DFT results

Zn on In's site next to a vacancy of In in bixbyite In2O3 in Ia-3 (on the In site with 6 O neighbours at a mean 2.18 Å and the In site with 6 O neighbours at a mean 2.19 Å, net spin 3 μB at charge +1 and 2 μB at charge 0) was studied in HSE06 (remark: the same atoms are lower as another defect; the spin is unsure; such values missed their lab check), where its relaxation energy (charge +1, from the geometry of charge 0) equals 0.76 eV, its Huang Rhys factor (charge +1, from the geometry of charge 0) equals 24, its effective phonon energy (charge +1, along the +1/0 configuration coordinate) equals 27 meV, its relaxation energy (charge 0, from the geometry of charge +1) equals 1.08 eV, its Huang Rhys factor (charge 0, from the geometry of charge +1) equals 31 and its effective phonon energy (charge 0, along the +1/0 configuration coordinate) equals 31 meV. Within transition-state theory on r2SCAN+rVV10, the reaction N-H* + Co(iPr-amd)2 → N-Co(iPr-amd)* + HiPr-amd (first ligand exchange; iPr-amd = N,N'-diisopropylacetamidinato) on (0001) surface of β-Si3N4 covered by 6.0 NH2 and 6.0 NH per nm² (1.50 nm² supercell) (remark: this method missed its lab check on barriers; a higher saddle may lie on the way; the products lie above the transition state) is found to have a log10 of the rate constant of crossing the barrier in s⁻¹ (from the adsorbed state, 100 °C) of 6.2, a log10 of the rate constant of crossing the barrier in s⁻¹ (from the adsorbed state, 200 °C) of 7.5, a log10 of the rate constant of crossing the barrier in s⁻¹ (from the adsorbed state, 300 °C) of 8.2 and a log10 of the rate constant of crossing the barrier in s⁻¹ (from the adsorbed state, 400 °C) of 8.8. The recoil ejection of Ge from the surface of dimerized Ge(100) (2×1) with a single Cl chemisorbed on every dimer atom (Ge given 10.42 eV along the outward surface normal, 4 Ge-Ge bonds to the rest of the surface, Δz = 3.28 Å below the highest atom, 1.28 nm² cell, 0 K, single run) was studied in r2SCAN molecular dynamics, where its rise of the Ge (at 100.35 fs) equals 3.53 Å, its rise of the Ge (at 120.03 fs) equals 4.02 Å, its rise of the Ge (at 141.93 fs) equals 4.51 Å, its rise of the Ge (at 171.52 fs) equals 5.07 Å, its rise of the Ge (at 202.78 fs) equals 5.56 Å and its rise of the Ge (at 238.51 fs) equals 6.02 Å. The recoil ejection of Mg from the surface of MgO(100), initially bare, with O swapped for 2 Cl at 0.7 nm⁻² (out-of-plane outward kick to Mg, surface bonds 4 Mg-O and 1 Mg-Cl, 2.45 Å below the highest atom, 1.41 nm² cell, T 0 K) was studied in r2SCAN molecular dynamics (remark: not checked against measurements; it passes close to another atom), where its threshold recoil energy equals 12.2 eV and its ratio of the threshold recoil energy to the frozen-atom removal energy equals 1.17.